When tetragonal Al2 B8 Ba4 Br3 Na1 O18 (No. 102) is calculated with r²SCAN0, the computed energy gap is 6.0 eV.
When monoclinic Cd1 Cu1 F7 Sr1 (No. 14) is calculated with r²SCAN+U, the net magnetic moment μ is 0.0 μ_B/atom.